- MgGa2Se4 in I-4: r²SCAN net magnetization 0.00 μB/atom
- tetragonal Mg2RuO4 in #91, (110) slab: r²SCAN ionization energy 4.21 eV
- tetragonal Fe5GaGe2 in #139: r²SCAN maximum local moment m_max 2.80 Bohr magnetons, magnetization 1.52 T, absolute DOS spin polarization at EF 40 %, ferromagnetic stabilization energy relative to the lowest competing magnetic order 64 meV per magnetic atom
- ilmenite-type potassium metaantimonate, (0001) slab: r²SCAN ionization energy 4.15 eV